First-principles data

Formula; Case; Theory; Remark; Result
free-standing (110)-cut membrane of rutile-structured TiO2 (P42/mnm) comprising 6 cationic layers; p(2×1), clean surfaces, 1 Mg on Ti sites plus 1 O vacancy per 38 Å², dopants one cation layer below the surface; one-shot HSE06 on r2SCAN+rVV10 orbitals and geometries; "not checked against measurements; the k-mesh can miss a band edge"; "ionisation energy (face near the dopants) 7.52 eV; ionisation energy (far face) 8.28 eV"
slab model of the orthorhombic Pbcn Hf0.5Zr0.5O2 (100) surface (free-standing, 6 cation layers); indices for lattice parameters 4.9, 5.7 and 5.2 Å, cation planes alternately Hf and Zr, ε_biaxial = -3%, pristine surfaces; HSE06 on r2SCAN+rVV10 geometries; "not checked against measurements; it may have no barrier to the lower form; only metastable; the k-mesh can miss a band edge"; "ionisation energy (face with the higher vacuum level) 7.88 eV; ionisation energy (face with the lower vacuum level) 7.62 eV; electron affinity (face with the higher vacuum level) 3.17 eV; electron affinity (face with the lower vacuum level) 2.91 eV"
unsupported 6-cation-layer (001) slab cleaved from ferroelectric o-ZrO2 (Pca21); c-axis polarization, 1×2 cell (53 Å²) containing 1 O vacancy and 2 Gd in place of Zr, the dopants in the outermost cation plane on the P− side, with 2 OH⁻ adsorbed on P+ and 2 H⁺ on P−; r2SCAN+rVV10; "not checked against measurements; includes a lasting rearrangement of the host; sensitive to the arrangement of H; the k-mesh can miss a band edge; 4f levels left out"; "ionisation energy (polarization's positive face) 6.64 eV; ionisation energy (polarization's negative face) 6.54 eV; electron affinity (polarization's positive face) 2.65 eV; electron affinity (polarization's negative face) 2.56 eV; computed band gap (counting any surface states) 3.99 eV"
a free-standing (111) film of 5 cation layers cut from cubic (fluorite, Fm-3m) CeO2; with 5 HF taken up on each face per 51 Å² cell; r2SCAN+rVV10; "not checked against measurements; some molecules are loosely bound and turn easily; sensitive to the arrangement of H; the k-mesh can miss a band edge"; "ionisation energy (mean of both faces) 8.04 eV; electron affinity (mean of both faces) 5.87 eV; computed band gap (counting any surface states) 2.18 eV"
unsupported 5-cation-layer (111) slab cleaved from ferroelectric o-ZrO2 (Pca21); polar along c, each face carrying 1 HCl per 46 Å² surface cell; one-shot HSE06 on r2SCAN+rVV10 orbitals and geometries; "not checked against measurements; it may have no barrier to the lower form; sensitive to the arrangement of H; only metastable; the k-mesh can miss a band edge"; "ionisation energy (polarization's positive face) 7.16 eV; electron affinity (polarization's positive face) 2.98 eV"
M-phase (P21/c) Hf0.5Zr0.5O2 (001) film with 6 layers of metal ions and vacuum on both sides; Hf and Zr in alternate planes, 2×1 cell, bare, doped with 1 La for Hf and 1 F for O per 53 Å² cell, dopants in the outermost cation layer at the face with the lower vacuum level before doping; one-shot HSE06 on r2SCAN+rVV10 orbitals and geometries; "not checked against measurements; the k-mesh can miss a band edge"; "ionisation energy (face with the higher vacuum level before doping) 8.86 eV; ionisation energy (face with the lower vacuum level before doping) 7.46 eV; electron affinity (face with the higher vacuum level before doping) 3.25 eV; electron affinity (face with the lower vacuum level before doping) 1.85 eV; computed band gap (counting any surface states) 5.61 eV"
a free-standing (001) film of 6 cation layers cut from antipolar orthorhombic (Pbca) Hf0.5Zr0.5O2; indexed on a 10.0 × 5.2 × 5.1 Å cell, Hf and Zr in alternate planes, bare, doped with 1 Si for Hf per 53 Å² cell, dopants in the second cation layer; one-shot HSE06 on r2SCAN+rVV10 orbitals and geometries; "not checked against measurements; the k-mesh can miss a band edge"; "ionisation energy (face near the dopants) 8.55 eV; ionisation energy (far face) 7.55 eV; electron affinity (face near the dopants) 3.70 eV; electron affinity (far face) 2.71 eV; computed band gap (counting any surface states) 4.84 eV"
a free-standing (111) film of 5 cation layers cut from non-polar orthorhombic (Pbcn) HfO2; indexed on a 4.9 × 5.7 × 5.2 Å cell, at -1.5% biaxial strain, bare; one-shot HSE06 on r2SCAN+rVV10 orbitals and geometries; "this method missed its lab check; it may have no barrier to the lower form; only metastable; the k-mesh can miss a band edge"; "ionisation energy (from the bulk band edge, face with the higher vacuum level) 8.43 eV; ionisation energy (from the bulk band edge, face with the lower vacuum level) 8.29 eV"